Calculated properties

Al in Fm-3m, dissolved Hf by DFT (r2SCAN) (remark: this method missed its lab check on differences between solutes) -> equilibrium E_a for diffusion via vacancies, from the ground-state site 2.16 eV